Task: estimate the ωB97M-V//ωB97X-D3(BJ) result for the gas-phase dissociative ionization e⁻ + Mo(NtBu)H → Mo(NtBu) + H⁺ + 2 e⁻ (remark: not checked against measurements; a ground state's spin is unsure).
Answer: thermodynamic threshold energy at 0 K 16.46 eV